Within hybrid DFT (HSE06), ordered Sn3Te0.5Se0.5 (Pmm2, No. 25) (under biaxial strain of +1.6% in the (010) plane) (remark: doubtful) is found to have a density of states within about 0.4 eV of the Fermi level of 0.379 states/eV per atom.
Within DFT-LDA, HoSe (I4/mmm, No. 139) (+2% [100] uniaxial strain) is found to have a density of states within about 0.4 eV of the Fermi level of 4.828 states/eV per atom and a largest spin moment on one atom of 3.400 μB.
Lu6Zn4CdSi (Cmmm) (on the lattice of Sc6Zn4CdSi) was studied in r²SCAN+SOC, where its density of states within about 0.4 eV of the Fermi level equals 0.543 states/eV per atom.
Within DFT (PBEsol), LaFe4Al8 (I4/mmm) (-2.25% biaxial strain in the (001) plane, other dimensions held) is found to have a density of states within about 0.4 eV of the Fermi level of 0.627 states/eV per atom, a spin polarisation near the Fermi level of -26.63 %, a largest spin moment on one atom of 1.360 μB, a magnetocrystalline anisotropy (positive for an easy axis) of -0.097 meV/atom, a magnetocrystalline anisotropy per volume (positive for an easy axis) of -1.103 MJ/m³ and an orbital moment of the most magnetic element of 0.043 μB.
MnSe5Ta (P21/m, No. 11) (+1.5% axial strain along [010] at fixed cross-section) was studied in r²SCAN+rVV10 (remark: not the ground state), where its density of states within about 0.4 eV of the Fermi level equals 0.278 states/eV per atom, its spin polarisation near the Fermi level equals 67.35 % and its largest spin moment on one atom equals 3.820 μB.
Within DFT-LDA, BaLa5S8 (I-4, No. 82) is found to have a density of states within about 0.4 eV of the Fermi level of 0.637 states/eV per atom.
C14 Laves phase Re2U (+3% axial strain along [0001] at fixed cross-section) was studied in rMS-RPBEl, where its density of states within about 0.4 eV of the Fermi level equals 1.770 states/eV per atom.
Within hybrid DFT (HSE06), NbPtSeSn2Te7 (Pm, No. 6) (-2.25% axial strain along [001] at fixed cross-section) is found to have a density of states within about 0.4 eV of the Fermi level of 0.336 states/eV per atom.
Within DFT (PBEsol), Cu4N12OSb6 (I-43m, No. 217) is found to have a density of states within about 0.4 eV of the Fermi level of 0.676 states/eV per atom.
Within DFT (PBEsol), ordered In0.5Ga0.5Bi (R3m, No. 160) is found to have a density of states within about 0.4 eV of the Fermi level of 0.151 states/eV per atom.
Zr2Sn2FeCo (P4212) was studied in DFT (r2SCAN), where its density of states within about 0.4 eV of the Fermi level equals 0.650 states/eV per atom, its spin polarisation near the Fermi level equals -21.97 % and its largest spin moment on one atom equals 2.523 μB.
AsHf6MnP (P-6, No. 174) (nonmagnetic calculation) was studied in DFT-LDA, where its density of states within about 0.4 eV of the Fermi level equals 0.831 states/eV per atom.